Calculated properties

## gaseous InF3(py), name: trifluoro(pyridine)indium
G0W0@ωB97X-D3(BJ)//ωB97X-D3(BJ) results
remark: not checked against measurements
vertical ionization energy from occupied level 2 (counted from the HOMO, degenerate levels as one): 12.2 eV
vertical ionization energy from occupied level 3 (counted from the HOMO, degenerate levels as one): 12.2 eV
vertical ionization energy from occupied level 4 (counted from the HOMO, degenerate levels as one): 12.8 eV
vertical ionization energy from occupied level 5 (counted from the HOMO, degenerate levels as one): 13.1 eV
vertical ionization energy from occupied level 6 (counted from the HOMO, degenerate levels as one): 13.5 eV
vertical ionization energy from occupied level 7 (counted from the HOMO, degenerate levels as one): 13.8 eV

## gaseous SnCpCl3, name: trichloro(cyclopentadienyl)tin
G0W0@ωB97X-D3(BJ)//ωB97X-D3(BJ) results
remark: not checked against measurements
vertical ionization energy from occupied level 2 (counted from the HOMO, degenerate levels as one): 10.3 eV
vertical ionization energy from occupied level 3 (counted from the HOMO, degenerate levels as one): 11.8 eV
vertical ionization energy from occupied level 4 (counted from the HOMO, degenerate levels as one): 12.2 eV
vertical ionization energy from occupied level 5 (counted from the HOMO, degenerate levels as one): 13.3 eV
vertical ionization energy from occupied level 6 (counted from the HOMO, degenerate levels as one): 13.6 eV
vertical ionization energy from occupied level 7 (counted from the HOMO, degenerate levels as one): 13.7 eV